{"compound": "Hf4InN3", "space_group": "P63/mmc", "method": "r2SCAN meta-GGA", "plasma frequency ω_p [eV]": 2.87, "root-mean-square Fermi velocity [×10⁵ m/s]": 4.44, "ρλ [×10⁻¹⁶ Ω m²]": 28.3, "ħω_p,min [eV]": 2.86, "max. plasma freq. [eV]": 2.87, "ρ_0λ along the best axis [×10⁻¹⁶ Ω m²]": 28.0}
{"compound": "Ga12SnY4", "space_group": "Im-3m", "method": "r2SCAN meta-GGA", "plasma frequency ω_p [eV]": 4.55, "root-mean-square Fermi velocity [×10⁵ m/s]": 5.96, "ρλ [×10⁻¹⁶ Ω m²]": 16.4}
{"compound": "Nb2RhTe6", "space_group": "C2/m", "method": "r²SCAN+rVV10", "plasma frequency ω_p [eV]": 2.74, "root-mean-square Fermi velocity [×10⁵ m/s]": 4.08, "ρλ [×10⁻¹⁶ Ω m²]": 27.6, "ħω_p,min [eV]": 1.61, "max. plasma freq. [eV]": 3.89, "ρ_0λ along the best axis [×10⁻¹⁶ Ω m²]": 14.2}
{"compound": "AgAu4Ca2Ga3", "space_group": "P-4m2", "method": "r2SCAN meta-GGA", "plasma frequency ω_p [eV]": 5.58, "root-mean-square Fermi velocity [×10⁵ m/s]": 7.98, "ρλ [×10⁻¹⁶ Ω m²]": 13.1, "ħω_p,min [eV]": 4.64, "max. plasma freq. [eV]": 6.00, "ρ_0λ along the best axis [×10⁻¹⁶ Ω m²]": 11.2}
{"compound": "AgBa8Pd5", "space_group": "I-4", "method": "r2SCAN meta-GGA", "plasma frequency ω_p [eV]": 2.03, "root-mean-square Fermi velocity [×10⁵ m/s]": 2.64, "ρλ [×10⁻¹⁶ Ω m²]": 37.5, "ħω_p,min [eV]": 2.01, "max. plasma freq. [eV]": 2.04, "ρ_0λ along the best axis [×10⁻¹⁶ Ω m²]": 37.1}
{"compound": "Y3Sc4Ir4", "space_group": "Immm", "method": "r2SCAN meta-GGA", "plasma frequency ω_p [eV]": 2.35, "root-mean-square Fermi velocity [×10⁵ m/s]": 2.89, "ρλ [×10⁻¹⁶ Ω m²]": 28.6, "ħω_p,min [eV]": 1.85, "max. plasma freq. [eV]": 2.74, "ρ_0λ along the best axis [×10⁻¹⁶ Ω m²]": 20.6}
{"compound": "La2VIr3P4", "space_group": "P-4m2", "method": "r2SCAN meta-GGA", "plasma frequency ω_p [eV]": 3.19, "root-mean-square Fermi velocity [×10⁵ m/s]": 4.33, "ρλ [×10⁻¹⁶ Ω m²]": 22.0, "ħω_p,min [eV]": 1.61, "max. plasma freq. [eV]": 3.74, "ρ_0λ along the best axis [×10⁻¹⁶ Ω m²]": 16.3}
{"compound": "InMg2Ru", "space_group": "Immm", "method": "r2SCAN meta-GGA", "plasma frequency ω_p [eV]": 4.05, "root-mean-square Fermi velocity [×10⁵ m/s]": 6.68, "ρλ [×10⁻¹⁶ Ω m²]": 20.2, "ħω_p,min [eV]": 2.72, "max. plasma freq. [eV]": 5.13, "ρ_0λ along the best axis [×10⁻¹⁶ Ω m²]": 12.5}
{"compound": "OSc2Sn", "space_group": "Pnma", "method": "r2SCAN meta-GGA", "plasma frequency ω_p [eV]": 2.41, "root-mean-square Fermi velocity [×10⁵ m/s]": 3.12, "ρλ [×10⁻¹⁶ Ω m²]": 32.6, "ħω_p,min [eV]": 1.37, "max. plasma freq. [eV]": 3.59, "ρ_0λ along the best axis [×10⁻¹⁶ Ω m²]": 18.6}
{"compound": "Pd2Sc2Zn3", "space_group": "C2/m", "method": "r2SCAN meta-GGA", "plasma frequency ω_p [eV]": 4.45, "root-mean-square Fermi velocity [×10⁵ m/s]": 4.94, "ρλ [×10⁻¹⁶ Ω m²]": 13.1, "ħω_p,min [eV]": 3.63, "max. plasma freq. [eV]": 5.13, "ρ_0λ along the best axis [×10⁻¹⁶ Ω m²]": 10.4}
{"compound": "Ga5Pt2", "space_group": "C2/c", "method": "r2SCAN meta-GGA", "plasma frequency ω_p [eV]": 3.45, "root-mean-square Fermi velocity [×10⁵ m/s]": 6.41, "ρλ [×10⁻¹⁶ Ω m²]": 28.7, "ħω_p,min [eV]": 3.10, "max. plasma freq. [eV]": 4.02, "ρ_0λ along the best axis [×10⁻¹⁶ Ω m²]": 24.1}
{"compound": "AuMg2Sr", "space_group": "Cmcm", "method": "r2SCAN meta-GGA", "plasma frequency ω_p [eV]": 4.26, "root-mean-square Fermi velocity [×10⁵ m/s]": 5.92, "ρλ [×10⁻¹⁶ Ω m²]": 17.7, "ħω_p,min [eV]": 3.59, "max. plasma freq. [eV]": 4.81, "ρ_0λ along the best axis [×10⁻¹⁶ Ω m²]": 13.8}
{"compound": "Ba8CuSi16", "space_group": "Pm", "method": "r2SCAN meta-GGA", "plasma frequency ω_p [eV]": 0.99, "root-mean-square Fermi velocity [×10⁵ m/s]": 2.57, "ρλ [×10⁻¹⁶ Ω m²]": 147, "ħω_p,min [eV]": 0.41, "max. plasma freq. [eV]": 1.58, "ρ_0λ along the best axis [×10⁻¹⁶ Ω m²]": 66.5}
{"compound": "Ir4LaSr", "space_group": "F-43m", "method": "r2SCAN meta-GGA", "plasma frequency ω_p [eV]": 3.16, "root-mean-square Fermi velocity [×10⁵ m/s]": 2.57, "ρλ [×10⁻¹⁶ Ω m²]": 14.9, "degree of spin polarization of the current [%]": 3}
{"compound": "La5PtSb2", "space_group": "Pbam", "method": "r²SCAN+rVV10", "plasma frequency ω_p [eV]": 1.70, "root-mean-square Fermi velocity [×10⁵ m/s]": 2.23, "ρλ [×10⁻¹⁶ Ω m²]": 40.9, "ħω_p,min [eV]": 1.32, "max. plasma freq. [eV]": 2.02, "ρ_0λ along the best axis [×10⁻¹⁶ Ω m²]": 31.7}
{"compound": "AgAu3Zn5", "space_group": "P63/mcm", "method": "r2SCAN meta-GGA", "plasma frequency ω_p [eV]": 6.33, "root-mean-square Fermi velocity [×10⁵ m/s]": 11.5, "ρλ [×10⁻¹⁶ Ω m²]": 15.0, "ħω_p,min [eV]": 6.31, "max. plasma freq. [eV]": 6.37, "ρ_0λ along the best axis [×10⁻¹⁶ Ω m²]": 14.2}
{"compound": "GePt2Si", "space_group": "Pmc21", "method": "r2SCAN meta-GGA", "plasma frequency ω_p [eV]": 4.47, "root-mean-square Fermi velocity [×10⁵ m/s]": 7.37, "ρλ [×10⁻¹⁶ Ω m²]": 19.4, "ħω_p,min [eV]": 4.01, "max. plasma freq. [eV]": 4.73, "ρ_0λ along the best axis [×10⁻¹⁶ Ω m²]": 17.7}
{"compound": "AlFeMn2", "space_group": "Pmm2", "method": "r2SCAN meta-GGA", "plasma frequency ω_p [eV]": 3.45, "root-mean-square Fermi velocity [×10⁵ m/s]": 3.33, "ρλ [×10⁻¹⁶ Ω m²]": 16.2, "ħω_p,min [eV]": 0.89, "max. plasma freq. [eV]": 4.29, "ρ_0λ along the best axis [×10⁻¹⁶ Ω m²]": 10.6}
{"compound": "CaCu2Ga2La", "space_group": "P-3m1", "method": "r2SCAN meta-GGA", "plasma frequency ω_p [eV]": 4.60, "root-mean-square Fermi velocity [×10⁵ m/s]": 4.66, "ρλ [×10⁻¹⁶ Ω m²]": 12.0, "ħω_p,min [eV]": 3.51, "max. plasma freq. [eV]": 5.06, "ρ_0λ along the best axis [×10⁻¹⁶ Ω m²]": 10.3}
{"compound": "InIr4Sc5", "space_group": "P4/mmm", "method": "r2SCAN meta-GGA", "plasma frequency ω_p [eV]": 3.73, "root-mean-square Fermi velocity [×10⁵ m/s]": 6.40, "ρλ [×10⁻¹⁶ Ω m²]": 24.1, "ħω_p,min [eV]": 3.61, "max. plasma freq. [eV]": 3.95, "ρ_0λ along the best axis [×10⁻¹⁶ Ω m²]": 20.0}
{"compound": "Ca3Cu2Sn3", "space_group": "C2/m", "method": "r2SCAN meta-GGA", "plasma frequency ω_p [eV]": 3.81, "root-mean-square Fermi velocity [×10⁵ m/s]": 6.61, "ρλ [×10⁻¹⁶ Ω m²]": 23.9, "ħω_p,min [eV]": 2.75, "max. plasma freq. [eV]": 4.87, "ρ_0λ along the best axis [×10⁻¹⁶ Ω m²]": 15.9}
{"compound": "Rh2Sn3Y3", "space_group": "Cmcm", "method": "r2SCAN meta-GGA", "plasma frequency ω_p [eV]": 2.85, "root-mean-square Fermi velocity [×10⁵ m/s]": 3.66, "ρλ [×10⁻¹⁶ Ω m²]": 24.5, "ħω_p,min [eV]": 2.21, "max. plasma freq. [eV]": 3.76, "ρ_0λ along the best axis [×10⁻¹⁶ Ω m²]": 16.2}
{"compound": "MgPd2Zn3", "space_group": "C2/m", "method": "r2SCAN meta-GGA", "plasma frequency ω_p [eV]": 5.74, "root-mean-square Fermi velocity [×10⁵ m/s]": 7.95, "ρλ [×10⁻¹⁶ Ω m²]": 12.5, "ħω_p,min [eV]": 5.01, "max. plasma freq. [eV]": 6.54, "ρ_0λ along the best axis [×10⁻¹⁶ Ω m²]": 10.2}
{"compound": "Ag4In8Sr", "space_group": "I4/mmm", "method": "r2SCAN meta-GGA", "plasma frequency ω_p [eV]": 5.21, "root-mean-square Fermi velocity [×10⁵ m/s]": 8.80, "ρλ [×10⁻¹⁶ Ω m²]": 17.1, "ħω_p,min [eV]": 5.18, "max. plasma freq. [eV]": 5.27, "ρ_0λ along the best axis [×10⁻¹⁶ Ω m²]": 16.6}
{"compound": "Ge3RhSr", "space_group": "I4mm", "method": "r2SCAN meta-GGA", "plasma frequency ω_p [eV]": 4.18, "root-mean-square Fermi velocity [×10⁵ m/s]": 6.35, "ρλ [×10⁻¹⁶ Ω m²]": 19.0, "ħω_p,min [eV]": 3.91, "max. plasma freq. [eV]": 4.67, "ρ_0λ along the best axis [×10⁻¹⁶ Ω m²]": 14.8}
{"compound": "Al2NiSc3", "space_group": "P4/mmm", "method": "r2SCAN meta-GGA", "plasma frequency ω_p [eV]": 3.54, "root-mean-square Fermi velocity [×10⁵ m/s]": 4.48, "ρλ [×10⁻¹⁶ Ω m²]": 18.5, "ħω_p,min [eV]": 2.98, "max. plasma freq. [eV]": 3.79, "ρ_0λ along the best axis [×10⁻¹⁶ Ω m²]": 16.4}
{"compound": "MoTiVW", "space_group": "F-43m", "method": "r2SCAN meta-GGA", "plasma frequency ω_p [eV]": 4.47, "root-mean-square Fermi velocity [×10⁵ m/s]": 3.80, "ρλ [×10⁻¹⁶ Ω m²]": 10.1}
{"compound": "Cr6V2W", "space_group": "R-3", "method": "r2SCAN meta-GGA", "plasma frequency ω_p [eV]": 3.78, "root-mean-square Fermi velocity [×10⁵ m/s]": 3.06, "ρλ [×10⁻¹⁶ Ω m²]": 12.4, "ħω_p,min [eV]": 3.45, "max. plasma freq. [eV]": 3.93, "ρ_0λ along the best axis [×10⁻¹⁶ Ω m²]": 11.7}
{"compound": "La3PdPtRhSn3", "space_group": "P-6", "method": "r2SCAN meta-GGA", "plasma frequency ω_p [eV]": 2.69, "root-mean-square Fermi velocity [×10⁵ m/s]": 4.67, "ρλ [×10⁻¹⁶ Ω m²]": 33.2, "ħω_p,min [eV]": 2.30, "max. plasma freq. [eV]": 3.33, "ρ_0λ along the best axis [×10⁻¹⁶ Ω m²]": 21.6}
{"compound": "NbRu2Ti", "space_group": "Fm-3m", "method": "r2SCAN meta-GGA", "plasma frequency ω_p [eV]": 4.74, "root-mean-square Fermi velocity [×10⁵ m/s]": 3.83, "ρλ [×10⁻¹⁶ Ω m²]": 9.99}
{"compound": "CuHfPtRu", "space_group": "Pmmm", "method": "r2SCAN meta-GGA", "plasma frequency ω_p [eV]": 4.20, "root-mean-square Fermi velocity [×10⁵ m/s]": 3.68, "ρλ [×10⁻¹⁶ Ω m²]": 11.6, "ħω_p,min [eV]": 3.48, "max. plasma freq. [eV]": 4.82, "ρ_0λ along the best axis [×10⁻¹⁶ Ω m²]": 9.06}
{"compound": "Y2Ni2Au", "space_group": "Cmmm", "method": "r2SCAN meta-GGA", "plasma frequency ω_p [eV]": 4.51, "root-mean-square Fermi velocity [×10⁵ m/s]": 4.62, "ρλ [×10⁻¹⁶ Ω m²]": 11.7, "ħω_p,min [eV]": 4.36, "max. plasma freq. [eV]": 4.71, "ρ_0λ along the best axis [×10⁻¹⁶ Ω m²]": 10.9}